pair of neutral Al and Hg atoms in vacuum, lowest-energy electronic state found / scalar-relativistic r2SCAN / splitting between the two lowest-energy electron configurations found (R = 2.4 Å): 0.74 eV / splitting between the two lowest-energy electron configurations found (R = 2.6 Å): 0.53 eV
α-quartz SiO2 (P3221), Os on Si's site, charge +1, spin 1/2, about C2 symmetry, nucleus: Si with 4 O at 1.59 to 1.67 Å, 3.15 Å from the atom with the most spin, mean of 2 alike / PBEsol on HSE06 geometries (remark: the isotropic part lacks core polarization) / isotropic part of the ²⁹Si hyperfine tensor: -15.6 MHz / anisotropic part b of the silicon-29 hyperfine interaction (where A∥ = a + 2b): -1.67 MHz
alpha-molybdenum disilicide (No. 139), substitutional Cr impurity at the Mo site (CrMo) / PBEsol (remark: not checked against measurements) / formation energy relative to the unstrained crystal at -1.5% hydrostatic volume strain: -91 meV / formation energy relative to the unstrained crystal at +1.5% hydrostatic volume strain: 86 meV / E_f(ε) − E_f(0) for biaxial strain ε = -2% in the (001) plane: -201 meV / E_f(ε) − E_f(0) for biaxial strain ε = +2% in the (001) plane: 157 meV / ΔE_f at -1% strain under uniaxial stress along [100]: -35 meV / ΔE_f at +1% strain under uniaxial stress along [100]: 31 meV
a-InGaZnO (In:Ga:Zn = 4:2:3), O atom (bonded to 2 In and 1 Zn; 3.08 Å from the defect) at an O vacancy (charge +2; the missing O was bonded to 1 In, 1 Ga and 1 Zn; nearest metals Zn at 2.1 Å, Ga at 2.4 Å, In at 2.5 Å, In at 3.0 Å and Zn at 3.0 Å) / r2SCAN (remark: not checked against measurements; a learned potential made the glass; without the cell's charged background, about 0.2 eV higher per unit of positive charge; with the core hole its sign may differ) / initial-state oxygen 1s core-electron binding energy minus its mean value in the film without defects: -0.09 eV / defect-induced initial-state shift in the O 1s binding energy of the same atom: 0.11 eV
a-InGaZnO (In:Ga:Zn = 1:3:6), O atom (bonded to 2 In, 1 Ga and 1 Zn at 1.95 to 2.24 Å), pristine, quenched model 4 / r2SCAN (remark: such values missed their lab check; a learned potential made the glass) / ¹⁷O QCC (C_Q): 2.34 MHz / quadrupolar asymmetry: 0.68
hexagonal SiC (silicon carbide) (No. 186), Bi_Si at the (0001) double Shockley stacking fault (2SSF) of type (6,2), 4H, Zhdanov sequence towards the Si face, q = +1 / r2SCAN (VASP) / Q_Bader(Bi), site nearest the fault plane: 1.3 e / closest bismuth–carbon contact at the position nearest the plane of the fault: 2.137 Å / off-center displacement of Bi at the site closest to the fault plane: 0.00 Å / net atomic charge of Bi from Bader analysis, far from the fault: 1.3 e / minimum Bi–C distance far from the fault plane: 2.139 Å / distance of the Bi atom from its ideal site in the bulk-like region far from the fault: 0.00 Å
an O vacancy with added N near the interface of amorphous HfO2 on amorphous InGa3Zn2O8, 0.1 Å into the amorphous HfO2 from interface 2 / HISS (remark: one site in one model; shallow levels aren't counted; includes a wider rearrangement of the stack; its depth differs with its charge) / energetically favored charge state with the Fermi level at the top of the valence band of amorphous InGa3Zn2O8: 4 e / stable charge state with the Fermi level at the conduction band minimum of a-InGa3Zn2O8: -1 e
InGaZnO4 glass, reaction Zn-O + H2O → Zn-OH + H-O of one molecule with one Zn-O bond, lowest identified by screening such bonds / r2SCAN on r2SCAN+rVV10 geometries (remark: barely checked against measurements; a learned potential made the glass; probably about 0.2 eV too low, to judge by coupled cluster on molecules; the search is unsure in glasses with a metal; the molecule may have easier ways to react; the attacked bond doesn't fully break) / ΔE‡ (relative to the separated gas molecule and glass): 0.13 eV
Cu (111), bare, reaction Hf(NEtMe)4 → Hf(NEtMe)3* + NEtMe* (Hf(NEtMe)4 = tetrakis(ethylmethylamido)hafnium) at a full inhibitor layer of acetic acid (bound by AcOH → C2H3O2* + ½ H2; 6.7 per nm²), less one molecule per cell,, in-plane cell area 1.48 nm², pressure of the gas 10 Pa / transition-state theory on r2SCAN+rVV10 (remark: not checked against measurements; the inhibitors move aside, over an unknown barrier; with estimated vibrations) / log10 of the site-normalised net rate (s⁻¹) at 150 °C, parallel reactions not considered: -12.4 / log10 of the site-normalised net rate (s⁻¹) at 250 °C, parallel reactions not considered: -11.2 / log10 of the site-normalised net rate (s⁻¹) at 350 °C, parallel reactions not considered: -10.3
loss of one H atom from adsorbed CH2OH to the surface, forming HCHO* and H*, on Al-terminated CuAl2(001) (θ phase) / harmonic transition-state theory on optB88-vdW//rev-vdW-DF2 (remark: the same calculation in rev-vdW-DF2 missed its lab check on barriers) / log₁₀ of the forward rate constant k_f (s⁻¹) at 200 °C: 9.8 / log₁₀ of the forward rate constant k_f (s⁻¹) at 300 °C: 10.3 / log₁₀ of the forward rate constant k_f (s⁻¹) at 400 °C: 10.6 / log10(k_rev/s⁻¹) at 300 °C, per site at unit coverages: -0.7
adsorbate-free Ge(001)-(2x1), band of the Ge-H stretch of GeH bonded to three Ge (one mode per cell) at the reacting site after the step Si2H6(g) → Si2H5* + H* (at neighbouring atoms of two dimers in one row (bare Ge and bare Ge)), cell area 2.6 nm² / rev-vdW-DF2 (remark: the product may have lower forms) / harm. freq.: 1922 cm⁻¹
gaseous Ti(SiH3)Cl3, name: trichloro(silyl)titanium / CCSD(T)//ωB97X-D3(BJ) (remark: not checked against measurements) / vertical IP: 9.72 eV / adiabatic IP (cation undergoes rearrangement): 7.97 eV / vertical electron affinity (VEA): 2.00 eV / AEA: 2.55 eV / E(neutral) − E(anion) at the anion's equilibrium geometry: 2.97 eV
a free-standing (111) film of 5 cation layers cut from rhombohedral (R3) HfO2, indexed on a 5.1 × 5.1 × 5.1 Å cell, bare, faces named by its polarization as cut / r2SCAN+rVV10 (remark: not checked against measurements; the film left that phase as it relaxed, and what it became depends on the search) / CN_eff (cation layer 1 from the polarization's positive face): 5.7 / CN_eff (cation layer 2 from the polarization's positive face): 6.7 / CN_eff (cation layer 3 from the polarization's positive face): 6.6 / CN_eff (cation layer 4 from the polarization's positive face): 6.7 / CN_eff (cation layer 5 from the polarization's positive face): 5.7
the reaction Mo(CH2CHCHCH2)3(g) + 3/2 (CH3)2NNH2(g) → Mo(s) + 3/2 CH3NCH2(g) + 21/4 C2H4(g) + 3/2 HCN(g) / CCSD(T) with measured sublimation enthalpies / reaction enthalpy ΔH at T = 298 K: 1.10 eV
a-InGaZnO (In:Ga:Zn = 2:1:3), Zn atom (bonded to 5 O; 3.08 Å from the defect) at an O vacancy (charge +2; the missing O was bonded to 1 In and 2 Zn; nearest metals Zn at 2.2 Å, Zn at 2.3 Å, In at 2.4 Å, Zn at 3.1 Å and In at 3.1 Å) / LAK on r2SCAN geometries (remark: such values missed their lab check; a learned potential made the glass; the sign means little, as η is near 1) / C_Q(⁶⁷Zn): -20.2 MHz
[Ca(NH3)(H2O)7]²⁺(aq), SAPR-8, S = 0 / B3LYP-D4/C-PCM with 12 explicit outer waters / mean Ca–N(ammine) distance: 2.560 Å / average Ca–O_w bond distance: 2.521 Å / hydrogen-bond number N_HB (donor: solute, acceptor: outer waters): 13 / number of H-bonds accepted by the solute from the outer waters: 4
regular germanium-germanium bond close to the Ge(001)/nitrided GeO2 interface, 1.1 Å into the Ge from interface 2, total charge 0, reaction: among the atoms of Ge-Ge + HF, a step that breaks Ge-Ge and F-H and forms Ge-H, Ge-H and Ge-F / r2SCAN (remark: one path at one site in one model; not checked against measurements) / reaction energy ΔE_r (E_FS − E_IS): 0.56 eV
Si(111), with one H on each top Si atom, then modified (H replaced by Br: 0.9 per nm²), recoil ejection of Br from the surface, kick along the outward normal to the Br atom, which has 1 Br-Si bond to the surface and is outermost, 1.15 nm² cell at 0 K / r2SCAN molecular dynamics (remark: this method missed its lab check on differences between elements' cohesive energies; from the kinematics of one elastic head-on hit from behind, so not a sputtering threshold) / E_min for He ions to deliver the threshold recoil: 25.5 eV / E_min for Ne ions to deliver the threshold recoil: 7.19 eV / E_min for Ar ions to deliver the threshold recoil: 5.21 eV / E_min for Kr ions to deliver the threshold recoil: 4.63 eV / E_min for Xe ions to deliver the threshold recoil: 4.92 eV / minimum electron kinetic energy needed to reach the recoil threshold: 147 keV
Ir (Fm-3m), Zn on Ir's site at the intrinsic stacking fault on (111) / r2SCAN (remark: not checked against measurements) / E_seg at the site nearest the fault plane, negative for binding: -0.328 eV
monoclinic (P21/c) HfO2 with Al on 6.25% of the cation sites, Sc on 6.25% of the cation sites and compensating vacancies on 3.12% of the O sites, stress-free, one quasi-random Hf28Al2Sc2O62 cell / HSE06 (remark: not checked against measurements) / calculated bandgap energy (counting any defect levels): 5.34 eV
Ru(0001)-(2×2) with 0.25 ML of O in hcp sites, surface O atom (bonded to 3 Ru, and to Al of the adsorbate; 0.1 Å above the adsorbate-free surface's top heavy atom) beside intact adsorbed AlH3(NMe3), surface concentration Γ = 0.99 nm⁻² / r2SCAN+rVV10 (remark: at best metastable, as a reacted form is lower) / length of the shortest oxygen–ruthenium bond: 2.05 Å / longest O-Ru bond distance: 2.08 Å / distance from surface O to the bonded Al atom of the adsorbate: 1.99 Å
NP-LaPdSn, r2SCAN cell and atomic positions, with c > a > b / r2SCAN + SOC / ⟨v_F⟩: 3.19 ×10⁵ m/s
splitting of chemisorbed SiH3Br into adsorbed SiH2Br and a hydrogen adatom on Si-terminated C54-type TiSi2(111) / harmonic transition-state theory on optB88-vdW//rev-vdW-DF2 (remark: the same calculation in rev-vdW-DF2 missed its lab check on barriers; the saddle is mainly another motion than the bond's breaking) / log10(k_rev/s⁻¹) at 300 °C, per site at unit coverages: 5.6 / log10 of the reaction probability per incident gas molecule at 300 °C: -2.9
amorphous TiO2 surface with an OH density of 4.1 nm⁻², reaction O-H* + Si(nPr)(OMe)3 → O-Si(nPr)(OMe)2* + MeOH (Si(nPr)(OMe)3 = trimethoxy(propyl)silane), in-plane cell area 1.46 nm², pressure of the gas 10 Pa / transition-state theory on r2SCAN+rVV10 (remark: this method missed its lab check on sticking probabilities; one patch of a glass that a learned potential made; the saddle covers only part of the step; the saddle may be that of another motion; with estimated vibrations) / Arrhenius activation energy referenced to the adsorbed state at 250 °C: 0.64 eV / log10 of the pre-exponential factor for the reaction from the adsorbed state in s⁻¹ at 250 °C: 10.8 / lg(k/s⁻¹) for the reaction starting from the adsorbed state, 250 °C: 4.6 / log k_b (base 10, backward reaction, s⁻¹) at 250 °C: 12.2 / log10 of the reactive sticking coefficient at 250 °C: -3.4